Simulation summary

compound, system, functional, remark, shortest bond length Hf-O [Å], longest bond length Hf-O [Å], bond length Hf-F (to the adsorbate) [Å]
amorphous HfO2 with 6.7 F per nm², "surface Hf atom (bonded to 6 O, and to F of the adsorbate; 3.7 Å below the adsorbate-free surface's top heavy atom) beside intact adsorbed SiF4, coverage 0.84 per nm²", r²SCAN+rVV10, "one small patch, and a learned potential made the glass; the surface is metastable, as it has a lower form; a bond of the surface opens", 2.01, 2.30, 2.52